DFT-HSE06 run on Ge vacancy near the relaxed Si0.25Ge0.75(001)/SiO2 interface, Si0.25Ge0.75 side of interface 2, d = 4.7 Å, NN = 3 Ge + 1 Si (remark: one site in one model; one charge is only metastable; a nearby site is lower; a lower state of another sort isn't counted; includes a wider rearrangement of the stack; the carrier is trapped on other atoms nearby; this method missed its lab check) finished: +1/0 CTL relative to the Si0.25Ge0.75 VBM = -0.34 eV, CTL (+1/0) depth below the Si0.25Ge0.75 CBM = 1.17 eV, thermodynamic charge-state transition energy (+1/0) measured from the valence band top of amorphous SiO2 = 4.03 eV, trap depth below the conduction band of amorphous SiO2, +1/0 transition = 3.44 eV